{"compound": "CdZn4Se4Te", "space_group": "I-4m2", "system": "(100) surface, 6.2 Å film", "method": "mBEEF", "electron affinity [eV]": 3.8}
{"compound": "trigonal ZnBeTe₂ (112̄0) surface", "space_group": "P3m1", "system": "8.2 Å film", "method": "DFT-r2SCAN", "electron affinity [eV]": 3.1}
{"compound": "orthorhombic K₂RbI₃ (010) surface", "space_group": "Immm", "system": "10.7 Å film", "method": "DFT-HSE06", "electron affinity [eV]": 1.4}
{"compound": "tetragonal TaYO₄ (110) surface", "space_group": "I4₁md", "system": "4.9 Å film", "method": "MGGAC", "electron affinity [eV]": 3.0}